Simulation summary

Within WC, the (11-20) facet of AuBrCa2O2 (space group R-3m) (3.8 Å thick film) (remark: doubtful: it includes the strain energy of another functional's geometry) is found to have a surface energy per unit area of 0.75 J/m2.
Within DFT-r2SCAN, the (11-20) surface of Ba2Zn2SiSn (space group P-6m2) (6.7 Å film) is found to have a surface energy per unit area of 0.79 J/m2.
The (10-10) facet of intermetallic Au2Cu3In (space group P-62m) (4.2 Å thick film) was studied in PET-OMat-S (machine-learned potential), where its surface energy per unit area equals 1.04 J/m2.
The (11-20) facet of CN2O2Y2 (space group P-3m1) (5.5 Å thick film) was studied in DFT-PBEsol, where its surface energy per unit area equals 1.07 J/m2.
Within DFT-r2SCAN, the (100) facet of MgCd4Se5 (magnesium cadmium selenide) (space group I-4) (4.8 Å thick film) is found to have a surface energy per unit area of 0.55 J/m2.
The (11-20) facet of YGaSe2 (yttrium gallium selenide) (space group R-3m) (6.0 Å thick film) was studied in DFT-r2SCAN, where its surface energy per unit area equals 0.78 J/m2.
The (100) surface of WMo2Al8 (space group C2/m) (9.0 Å film) was studied in MACE-MPA-0 (machine-learned potential), where its surface energy per unit area equals 2.16 J/m2.
Within HISS, the (100) facet of intermetallic CaCu9Cd2 (space group P4/mbm) (8.3 Å thick film) (remark: doubtful: it includes the strain energy of another functional's geometry) is found to have a surface energy per unit area of 1.27 J/m2.
Within EAM (force field), the (10-11) facet of intermetallic Pt4Ag (space group R-3m) (7.2 Å thick film) is found to have a surface energy per unit area of 2.17 J/m2.
The (100) facet of V-phase AlSc2Si2 (16.4 Å thick film) was studied in r2SCAN+rVV10 (remark: doubtful: it includes the strain energy of another functional's geometry), where its surface energy per unit area equals 1.72 J/m2.
Within PET-OMat-S (machine-learned potential), the (010) facet of intermetallic Zr6IrCu5 (space group Cmmm) (20.4 Å thick film) (remark: doubtful: the cells may differ in a second way, such as a distortion that only some of them made, so their differences needn't come from the stated change) is found to have a surface energy per unit area of 1.46 J/m2.
The (100) facet of intermetallic Mg4AgCu (space group I422) (9.7 Å thick film) was studied in HISS (remark: doubtful: it includes the strain energy of another functional's geometry), where its surface energy per unit area equals 1.01 J/m2.